Calculated properties

Ca6Al2O in Fm-3m by DFT (r2SCAN) -> E_f -0.80 eV/atom
OsV10 in C2/m, #12 by hybrid DFT (HSE06) -> volume 13.0 Å^3/atom
In2B2As3Sb in Fmm2, at 1 GPa by DFT-PBEsol -> calculated band gap 0.00 eV
MgIrRuNiC in Pmmm by DFT (r2SCAN) -> Debye characteristic temperature from elastic data 456.5 K